Computed values

DFT-r2SCAN run on orthorhombic Ti6NiRh5 (#71) finished: principal component of the electric field gradient at the nickel site = -0.99 ×10²¹ V/m², (V_xx − V_yy)/V_zz at the Ni site = 0.19, Ni quadrupolar coupling magnitude = 3.86 MHz, highest pure quadrupole resonance frequency of nickel = 1.94 MHz
DFT-r2SCAN run on Hf2Al (P63/mmc) finished: principal component of the electric field gradient at the aluminum site = 0.70 ×10²¹ V/m², (V_xx − V_yy)/V_zz at the Al site = 0.00, Al quadrupolar coupling magnitude = 2.46 MHz, highest pure quadrupole resonance frequency of aluminum = 0.739 MHz
DFT-r2SCAN run on monoclinic YAgZn (#12) finished: principal component of the electric field gradient at the yttrium site = -1.59 ×10²¹ V/m², (V_xx − V_yy)/V_zz at the Y site = 0.84, principal component of the electric field gradient at the silver site = 10.4 ×10²¹ V/m², (V_xx − V_yy)/V_zz at the Ag site = 0.34, principal component of the electric field gradient at the zinc site = 4.99 ×10²¹ V/m², (V_xx − V_yy)/V_zz at the Zn site = 0.08
r²SCAN+rVV10 run on HgSe (P63/m) finished: principal component of the electric field gradient at the selenium site = -13.2 ×10²¹ V/m², (V_xx − V_yy)/V_zz at the Se site = 0.43
DFT-r2SCAN run on tetragonal Ti2RuPdSb2 (#122) finished: principal component of the electric field gradient at the titanium site = -2.31 ×10²¹ V/m², (V_xx − V_yy)/V_zz at the Ti site = 0.88, Ti quadrupolar coupling magnitude = 13.8 MHz, highest pure quadrupole resonance frequency of titanium = 2.71 MHz, principal component of the electric field gradient at the ruthenium site = 0.73 ×10²¹ V/m², (V_xx − V_yy)/V_zz at the Ru site = 0.00
DFT-r2SCAN run on monoclinic AuIr(SO4)2 (#12) finished: principal component of the electric field gradient at the sulfur site = 2.03 ×10²¹ V/m², (V_xx − V_yy)/V_zz at the S site = 0.46, S quadrupolar coupling magnitude = 3.41 MHz, highest pure quadrupole resonance frequency of sulfur = 1.76 MHz
DFT-r2SCAN run on CrRu2Zn (P4/mmm) finished: principal component of the electric field gradient at the chromium site = -0.55 ×10²¹ V/m², (V_xx − V_yy)/V_zz at the Cr site = 0.00, Cr quadrupolar coupling magnitude = 1.98 MHz, highest pure quadrupole resonance frequency of chromium = 0.991 MHz, principal component of the electric field gradient at the ruthenium site = 0.04 ×10²¹ V/m², principal component of the electric field gradient at the zinc site = 0.61 ×10²¹ V/m²
DFT-r2SCAN run on hexagonal Mn4NiAuN2 (#187) finished: principal component of the electric field gradient at the nickel site = -3.50 ×10²¹ V/m², (V_xx − V_yy)/V_zz at the Ni site = 0.92, Ni quadrupolar coupling magnitude = 13.7 MHz, highest pure quadrupole resonance frequency of nickel = 7.75 MHz, principal component of the electric field gradient at the nitrogen site = -0.97 ×10²¹ V/m², (V_xx − V_yy)/V_zz at the N site = 0.29
r²SCAN+rVV10 run on monoclinic GeSeBr (#12) finished: principal component of the electric field gradient at the germanium site = -5.58 ×10²¹ V/m², (V_xx − V_yy)/V_zz at the Ge site = 0.49, Ge quadrupolar coupling magnitude = 26.4 MHz, highest pure quadrupole resonance frequency of germanium = 4.32 MHz, principal component of the electric field gradient at the selenium site = -43.1 ×10²¹ V/m², (V_xx − V_yy)/V_zz at the Se site = 0.37
DFT-r2SCAN run on monoclinic NiInS2 (#9) finished: principal component of the electric field gradient at the nickel site = 13.0 ×10²¹ V/m², (V_xx − V_yy)/V_zz at the Ni site = 0.28, Ni quadrupolar coupling magnitude = 50.9 MHz, highest pure quadrupole resonance frequency of nickel = 25.8 MHz, principal component of the electric field gradient at the indium site = -1.61 ×10²¹ V/m², (V_xx − V_yy)/V_zz at the In site = 0.94
DFT-r2SCAN run on trigonal K3AgZn2F9 (#164) finished: principal component of the electric field gradient at the silver site = -0.46 ×10²¹ V/m², (V_xx − V_yy)/V_zz at the Ag site = 0.00, principal component of the electric field gradient at the zinc site = 0.06 ×10²¹ V/m², (V_xx − V_yy)/V_zz at the Zn site = 0.00, Zn quadrupolar coupling magnitude = 0.183 MHz, highest pure quadrupole resonance frequency of zinc = 0.055 MHz
DFT-r2SCAN run on monoclinic RuAsTe (#14) finished: principal component of the electric field gradient at the ruthenium site = 5.28 ×10²¹ V/m², (V_xx − V_yy)/V_zz at the Ru site = 0.84, Ru quadrupolar coupling magnitude = 58.8 MHz, highest pure quadrupole resonance frequency of ruthenium = 16.0 MHz, principal component of the electric field gradient at the arsenic site = -19.9 ×10²¹ V/m², (V_xx − V_yy)/V_zz at the As site = 0.77